First-principles data

[HSE06-D3(BJ)//r2SCAN+rVV10] fluorinated monoclinic HfO2(-111) surface at a F coverage of 18.3 nm⁻², reaction Hf(CH3CN)* + 4 F* → Hf vacancy + HfF4(CH3CN)(g) at a top Hf atom (originally bonded to 6 F; already out on the surface, 6.3 Å from its lattice site), in a rebuilt form of the surface, 1.31 nm² cell (remark: not checked against measurements; the surface has many rebuilt forms, and lower ones may exist; the surface is metastable, as it has a lower form): energy required for desorption of the etch product = 2.82 eV